Computed values

Task: estimate the DFT-PBEsol result for CaRuBN(100) surface (space group P4/nmm) (3.6-Å-thick slab).
Answer: surface energy 1.8 J/m2

Task: estimate the hybrid DFT (HSE06) result for Cs4RbCuSb2(11-20) surface (space group R-3m) (12.7-Å-thick slab) (remark: doubtful: it includes the strain energy of another functional's geometry).
Answer: surface energy 0.2 J/m2

Q: What does DFT (r2SCAN) give for WMoGe2Si2(010) surface (space group Amm2) (6.9-Å-thick slab)?
A: The surface energy is 2.1 J/m2.

Q: What does SevenNet-l3i5 (machine-learned potential) give for rocksalt ZrN(110) surface (space group Fm-3m) (9.7-Å-thick slab)?
A: The surface energy is 2.2 J/m2.

Task: estimate the DFT (r2SCAN) result for the (110) surface of Mg4Rh5Ge (space group P4/mmm) (6.5 Å film).
Answer: surface energy 1.6 J/m2

Task: estimate the PET-MAD-S 1.6 (machine-learned potential) result for the (100) surface of Mg2HgZn2Se5 (space group I-4m2) (4.1 Å film).
Answer: surface energy 0.4 J/m2

Q: What does PET-OMAD-S (machine-learned potential) give for Ba3Sr(001) surface (space group Cmcm) (13.7-Å-thick slab)?
A: The surface energy is 0.2 J/m2.

Task: estimate the DFT (r2SCAN) result for GaAlSb2(110) surface (space group I-42d) (8.7-Å-thick slab).
Answer: surface energy 0.6 J/m2

Task: estimate the DFT-PBEsol result for Pt3Ni5(110) surface (space group P4/mmm) (5.6-Å-thick slab).
Answer: surface energy 2.5 J/m2

Q: What does hybrid DFT (HSE06) give for the (110) surface of CrTaC2 (space group P4/mmm) (6.5 Å film) (remark: doubtful: it includes the strain energy of another functional's geometry)?
A: The surface energy is 2.1 J/m2.

Q: What does BEEF-vdW give for Ti2Sn(001) surface (space group I4/mmm) (9.0-Å-thick slab)?
A: The surface energy is 2.7 J/m2.

In experiments on Cr (bcc, Im-3m), the mean surface energy is 2.2 J/m².
Q: What does DFT-PBEsol give for the (001) surface of Cr (space group Pm-3n) (6.2 Å film)?
A: The surface energy is 3.8 J/m2.

Task: estimate the DFT-PBEsol result for Ag2Cu7(100) surface (space group C2/m) (10.4-Å-thick slab).
Answer: surface energy 1.5 J/m2

Task: estimate the PET-OMAD-S (machine-learned potential) result for the (100) surface of LaRu2SiAs (space group I4mm) (8.4 Å film).
Answer: surface energy 1.8 J/m2

Q: What does HISS give for CaIn3Bi2(100) surface (space group C2/c) (10.6-Å-thick slab) (remark: doubtful: it includes the strain energy of another functional's geometry)?
A: The surface energy is 0.5 J/m2.

Task: estimate the PET-MAD-S 1.6 (machine-learned potential) result for Sr2BiF2(101) surface (space group I4/mmm) (11.6-Å-thick slab).
Answer: surface energy 0.7 J/m2

Q: What does r2SCAN+D3(BJ) give for TaAu(101) surface (space group P4/mmm) (11.8-Å-thick slab)?
A: The surface energy is 2.3 J/m2.

Task: estimate the DFT (r2SCAN) result for CrB-type NbB(100) surface (4.9-Å-thick slab).
Answer: surface energy 4.0 J/m2

Task: estimate the HSEsol result for the (010) surface of La3PtCu (space group C2/m) (8.1 Å film) (remark: doubtful: it includes the strain energy of another functional's geometry).
Answer: surface energy 1.0 J/m2

Task: estimate the PET-OMAD-S (machine-learned potential) result for SrCaRhGa(11-20) surface (space group R3m) (4.3-Å-thick slab).
Answer: surface energy 0.7 J/m2

Q: What does r2SCAN+SOC give for L10 CoNi(110) surface (space group P4/mmm) (5.1-Å-thick slab) (remark: doubtful: it includes the strain energy of another functional's geometry)?
A: The surface energy is 2.5 J/m2.

Task: estimate the BEEF-vdW result for LaZnRhGe2(100) surface (space group I-4m2) (4.2-Å-thick slab) (remark: doubtful: it includes the strain energy of another functional's geometry).
Answer: surface energy 1.1 J/m2

Q: What does DFT-PBEsol give for NbCo2B2(010) surface (space group Cmc2_1) (14.2-Å-thick slab)?
A: The surface energy is 3.5 J/m2.

Q: What does optPBE-vdW give for Nb6MoCr(100) surface (space group I4/mmm) (9.0-Å-thick slab) (remark: doubtful: it includes the strain energy of another functional's geometry)?
A: The surface energy is 2.3 J/m2.

Task: estimate the r2SCAN+SOC result for the (110) surface of ScZr4Cu (space group P4/mmm) (6.7 Å film) (remark: doubtful: it includes the strain energy of another functional's geometry).
Answer: surface energy 1.6 J/m2

Q: What does PET-OMat-S (machine-learned potential) give for the (11-20) surface of Ti4SnPN2 (space group P-6m2) (7.8 Å film)?
A: The surface energy is 1.7 J/m2.

Q: What does DFT (r2SCAN) give for PbO2(100) surface (space group Pnma) (4.1-Å-thick slab)?
A: The surface energy is 0.6 J/m2.

Task: estimate the DFT-PBEsol result for ZrNb3CN3(11-20) surface (space group P3m1) (6.1-Å-thick slab).
Answer: surface energy 3.0 J/m2

Q: What does MACE-MPA-0 (machine-learned potential) give for Mo2Ru3Ni(11-20) surface (space group P-6m2) (4.1-Å-thick slab)?
A: The surface energy is 2.6 J/m2.

Task: estimate the MACE-MPA-0 (machine-learned potential) result for PtNiCu6(010) surface (space group C2/m) (9.1-Å-thick slab).
Answer: surface energy 1.5 J/m2

Q: What does DFT (r2SCAN) give for Ti2Fe3Sb2(11-20) surface (space group R3m) (10.4-Å-thick slab)?
A: The surface energy is 2.0 J/m2.

Q: What does MACE-MPA-0 (machine-learned potential) give for Nb5Mo4Al(110) surface (space group P4/mmm) (4.6-Å-thick slab)?
A: The surface energy is 2.1 J/m2.